First-principles data

baddeleyite-type HfO2, interstitial cobalt atom, spin-polarized, total moment 2 μB at charge state +1 and 1 μB at charge state 0, not the lowest-energy structure but a metastable one at charge state 0 | DFT-HSE06 (remark: the host also self-traps holes; such energies were too low in their lab check) | Eem for hole capture at q = 0 (vertical, if radiative) 3.73 eV